TbPtSb (F-43m), 121Sb Mössbauer spectrum | r2SCAN | Sb isomer shift δ (vs. InSb) 1.44 mm/s | Sb Mössbauer quadrupole coupling constant e²qQ 0.00 mm/s
Au3SbTe (R3m), 121Sb Mössbauer spectrum | r2SCAN+rVV10 | Sb isomer shift δ (vs. InSb) 0.52 mm/s | Sb Mössbauer quadrupole coupling constant e²qQ -19.24 mm/s | zz component of the Sb electric-field-gradient tensor in its principal axis system 43.9 ×10²¹ V/m² | EFG asymmetry parameter η at the Sb site 0.00
FrCdSbTe3 (P21/m), 121Sb Mössbauer spectrum | r2SCAN+rVV10 | Sb isomer shift δ (vs. InSb) -6.71 mm/s | Sb Mössbauer quadrupole coupling constant e²qQ 3.47 mm/s | zz component of the Sb electric-field-gradient tensor in its principal axis system -7.93 ×10²¹ V/m² | EFG asymmetry parameter η at the Sb site 0.13
Ni8SbAs2 (C2/m), 121Sb Mössbauer spectrum | r2SCAN | Sb isomer shift δ (vs. InSb) 2.98 mm/s | Sb Mössbauer quadrupole coupling constant e²qQ -5.97 mm/s | zz component of the Sb electric-field-gradient tensor in its principal axis system 13.6 ×10²¹ V/m² | EFG asymmetry parameter η at the Sb site 0.40